| compound | case | functional | remark | spin-up minus spin-down s-electron count in the atomic PAW sphere [electrons] | on-site p spin magnetisation within the PAW radius [electrons] |
|---|---|---|---|---|---|
| low-density non-crystalline InGaZnO4 (mass density 5.53 g/cm³) | O atom (neighbours Ga at 1.81 Å (which has 4 O), Ga at 1.88 Å (4 O), In at 2.18 Å (4 O); 3.3 Å from the defect) at an O vacancy holding one H (charge 0; as H on metal; the missing O was bonded to 2 In and 1 Zn; nearest metals In at 1.9 Å, In at 2.3 Å, Zn at 2.4 Å, In at 3.2 Å and Zn at 3.3 Å) | HSE06 on r2SCAN geometries | a learned potential made the glass; this form is never the stable one in HSE06 | 0.007 | 0.032 |